r2SCAN+SOC gives Mg8La (space group #139) a density of electronic states g(E) within roughly 0.2 eV on either side of the Fermi level of 0.388 states/eV per atom.